{"compound": "tetragonal ZrPd5Zn", "space_group": "P4/mmm, no. 123", "method": "SG4", "B0 [GPa]": 161}
{"compound": "rhombohedral In2Ga5N5Sb2", "space_group": "R3m, no. 160", "method": "SevenNet-0 (machine-learned potential)", "enthalpy of formation [eV per atom]": -0.1}